amorphous Al2O3/largely disordered IrMg interface, with 4.5 interfacial O atoms per nm² / r²SCAN (remark: a learned potential made the glass) / work function of the parted electrode 3.804 eV
CaAg in contact with Ge(001) / r²SCAN / interface energy -0.90 J/m²
amorphous ZrO2/largely disordered Mg3Ni interface, with 2 interfacial O atoms per nm² / r2SCAN with HSE06 band edges (remark: a learned potential made the glass; doubtful) / hole barrier 4.333 eV
amorphous ZrO2/largely disordered PtY interface, with 2 interfacial O atoms per nm² / r²SCAN (remark: a learned potential made the glass) / work function of the parted electrode 3.458 eV / unrelaxed work of separation 4.187 J/m²
tetragonal VNi3(001)/SiO2(001) (P41212) stack / r2SCAN+rVV10 / shortest distance across 1.82 Å / interface dipole -1.40 eV
orthorhombic ZrPtGe(001)/cubic BAs(111)B stack / r2SCAN+rVV10 (remark: this method failed a lab check: work of separation) / work of separation 2.49 J/m²
Pt(311) contact on GaN(10-10) with Ga replaced by Si at the interface, 2.02 x 10^14 cm^-2 / HSE (remark: a lone dopant may differ; an idealized interface; the same calculation in r2SCAN failed its lab check on Si and Ge) / electron barrier 1.26 eV / hole barrier 1.93 eV
Pt substituting for Ni at the type-A NiSi2(111)/Si(111) interface, 1.95 x 10^14 cm^-2 / HSE (remark: an idealized interface; the same calculation in r2SCAN failed its lab check) / segregation energy (from the interior of NiSi2) -0.12 eV / shift of the electron barrier (doped less clean) 0.00 eV
rhombohedral Bi(0001)/rhombohedral Sr3P2O8(0001) stack / r2SCAN+rVV10 / shortest distance across 3.56 Å / interface dipole 0.64 eV
AlN–Al0.5Ga0.5N heterointerface on a (0001) AlN substrate / HSE06+SOC / electron barrier from the first layer into the second -0.822 eV / theoretical first layer's gap 5.636 eV / theoretical second layer's gap 4.367 eV
Ta3Mo on amorphous HfO2 / r²SCAN (remark: a learned potential made the glass) / work function of the parted electrode 3.997 eV / unrelaxed work of separation 3.109 J/m²
TaSi2 in contact with BP(001) / r²SCAN / interface energy 1.92 J/m²